WLa6O12 [R-3], calculated at 600 K by r2SCAN → frequency below which phonons contribute 50% of κL 54 cm^-1, frequency below which phonons contribute 90% of κL 140 cm^-1